At the HSE06+D3(BJ) level, Al$_{2}$Ga$_{2}$HgCdTe$_{8}$ [C2] (remark: doubtful: it includes the strain energy of another functional's geometry) shows an enthalpy of mixing ΔH$_{mix}$ from the I-4 end members HgGaAlTe$_{4}$ and CdGaAlTe$_{4}$ of 0.009 meV/atom.